Computed values

[r2SCAN meta-GGA] Ti5Co6Cu (Immm): lattice parameter a = 4.045 Å, lattice parameter b = 6.116 Å, cell parameter along the c axis = 12.04 Å, ρ = 7.318 g/cm3, average nearest-neighbor distance = 2.474 Å, minimum first-shell coordination distance d_min of Ti = 2.447 Å